{"compound": "Q³ α-cristobalite SiO2(101) surface (4.9 SiOH nm⁻²)", "system": "band of the bend of OH bonded to Hf and Si (one mode per cell) at the reacting site after the step O-H* + HfCp(NMe2)3 → O-Hf(NMe2)3* + CpH, cell area 1.6 nm²", "method": "PBEsol", "remark": "such values missed their lab check in r2SCAN+rVV10; the product may have lower forms", "harmonic wavenumber [cm-1]": 875}